mBEEF predicts that bromine at the selenium position (Br_{Se}) (site 3 of 5) in Mo3NbS3Se5 (Cm) (1 out of 10) has a density of states within about 0.4 eV of the Fermi level of 0.329 states/eV per atom.